First-principles data

* gas-phase reaction MoO2(Me-amd)2 → MoO2(Me-amd) + Me-amd, Me-amd: N,N'-dimethylacetamidinato: ωB97M(2)//PBE0-D3(BJ) (remark: not checked against measurements) BDE_298 298.0 kJ mol⁻¹
* SiC [P63mc], As on Si's site at the double Shockley stacking fault (6,2) on (0001), 4H polytype, Zhdanov numbers counted towards the Si face, charge +1, relative to its cubic site in the bulk on the polar fault's lower-energy side: HSE06 on r2SCAN geometries (VASP) (remark: not checked against measurements; uncertain by about 0.01 eV from the potential step across the fault) relative defect energy ΔE at a cubic (k) site 0.9 Å from the fault mid-plane towards the anion-polar face 0.087 eV, E_seg (cubic stacking, 1.6 Å from the fault midplane toward the cation face) 0.154 eV, relative defect energy ΔE at a cubic (k) site 3.5 Å from the fault mid-plane towards the anion-polar face 0.020 eV